First-principles data

According to r²SCAN, the recoil ejection of H from the surface of H/Si0.5Ge0.5(100)-(2×1) at a coverage of 1 H per dimer atom (kick 50° from the outward normal at a random open azimuth to the outermost H, which has 1 H-Ge bond to the surface, 1.22 nm² cell at 0 K) has a r(H–Ge) of the bond to the substrate prior to the kick of 1.54 Å and a Bader charge on the kicked H atom before the kick of -0.28 e.